formula & symmetry & functional & result \\
\hline
Cs$_2$Li$_2$SiS$_4$ & No. 2 & r²SCAN with spin–orbit coupling & valence-band spin-splitting energy 0.00 meV; α (VB spin splitting) 0.00 eV Å; conduction-electron spin splitting 0.00 meV; spin-splitting parameter α of the conduction band 0.00 eV Å \\
K$_4$Na$_2$TeO$_6$ & No. 14 & r²SCAN with spin–orbit coupling & valence-band spin-splitting energy 0.00 meV; α (VB spin splitting) 0.00 eV Å; conduction-electron spin splitting 0.00 meV; spin-splitting parameter α of the conduction band 0.00 eV Å \\
RaSrF$_4$ & No. 141 & r²SCAN with spin–orbit coupling & valence-band spin-splitting energy 0.00 meV; α (VB spin splitting) 0.00 eV Å; conduction-electron spin splitting 0.00 meV; spin-splitting parameter α of the conduction band 0.00 eV Å \\
Rb$_2$CaCeO$_4$ & No. 10 & r²SCAN with spin–orbit coupling & valence-band spin-splitting energy 0.00 meV; α (VB spin splitting) 0.00 eV Å; conduction-electron spin splitting 0.00 meV; spin-splitting parameter α of the conduction band 0.00 eV Å \\
Rb$_5$AuO$_2$S & No. 123 & r²SCAN with spin–orbit coupling & valence-band spin-splitting energy 0.00 meV; α (VB spin splitting) 0.00 eV Å; conduction-electron spin splitting 0.00 meV; spin-splitting parameter α of the conduction band 0.00 eV Å \\
La$_3$AsO$_3$ & No. 148 & r²SCAN with spin–orbit coupling & valence-band spin-splitting energy 0.00 meV; α (VB spin splitting) 0.00 eV Å; conduction-electron spin splitting 0.00 meV; spin-splitting parameter α of the conduction band 0.00 eV Å \\
C$_{15}$H$_{11}$AsOS$_2$ & No. 9 & r²SCAN with spin–orbit coupling & valence-band spin-splitting energy 0.00 meV; conduction-electron spin splitting 0.00 meV \\
Ba$_2$SrZn$_2$P$_4$ & No. 12 & r²SCAN with spin–orbit coupling & valence-band spin-splitting energy 0.00 meV; α (VB spin splitting) 0.00 eV Å; conduction-electron spin splitting 0.00 meV; spin-splitting parameter α of the conduction band 0.00 eV Å \\
KAuI$_2$ & No. 166 & r²SCAN with spin–orbit coupling & valence-band spin-splitting energy 0.00 meV; α (VB spin splitting) 0.00 eV Å; conduction-electron spin splitting 0.00 meV; spin-splitting parameter α of the conduction band 0.00 eV Å \\
Ca$_3$Ga$_2$Sn$_2$SiO$_{12}$ & No. 142 & r²SCAN with spin–orbit coupling & valence-band spin-splitting energy 0.00 meV; α (VB spin splitting) 0.00 eV Å; conduction-electron spin splitting 0.00 meV; spin-splitting parameter α of the conduction band 0.00 eV Å \\
Li2TiN2 & P-3m1 & r²SCAN with spin–orbit coupling & valence-band spin-splitting energy 0.00 meV; α (VB spin splitting) 0.00 eV Å; conduction-electron spin splitting 0.00 meV; spin-splitting parameter α of the conduction band 0.00 eV Å \\
SnP$_2$S$_6$ & No. 146 & r²SCAN with spin–orbit coupling & valence-band spin-splitting energy 6 meV; conduction-electron spin splitting 0.00 meV \\
CsTiSeS2 & P-1 & r²SCAN with spin–orbit coupling & valence-band spin-splitting energy 0.00 meV; α (VB spin splitting) 0.00 eV Å; conduction-electron spin splitting 0.00 meV; spin-splitting parameter α of the conduction band 0.00 eV Å \\
C$_{12}$H$_{26}$Cl$_2$N$_2$O$_4$Pd & No. 2 & r²SCAN with spin–orbit coupling & valence-band spin-splitting energy 0.00 meV; α (VB spin splitting) 0.00 eV Å; conduction-electron spin splitting 0.00 meV; spin-splitting parameter α of the conduction band 0.00 eV Å \\
Mg3GaAs3 & Pnma & r²SCAN with spin–orbit coupling & valence-band spin-splitting energy 0.00 meV; α (VB spin splitting) 0.00 eV Å; conduction-electron spin splitting 0.00 meV; spin-splitting parameter α of the conduction band 0.00 eV Å \\
Cs$_3$HF$_2$ & No. 139 & r²SCAN with spin–orbit coupling & valence-band spin-splitting energy 0.00 meV; α (VB spin splitting) 0.00 eV Å; conduction-electron spin splitting 0.00 meV; spin-splitting parameter α of the conduction band 0.00 eV Å \\